First-principles data

| formula | space group | system | functional | lowest optical phonon at the zone centre (negative if imaginary) [cm⁻¹] |
|---|---|---|---|---|
| Cu3Au-type VPt3 | - | -1% uniaxial strain along [111] | PET-OMat-S (machine-learned potential) | 104.8 |
| ordered Si0.625Ge0.375 | P1 | - | MACE-MPA-0 (machine-learned potential) | 95.67 |
| SnPtS2Te2 | P3m1 | - | rev-vdW-DF2 | 24.51 |
| Pb2CdI6 | P-31m | at 6 GPa | rVV10 | 10.34 |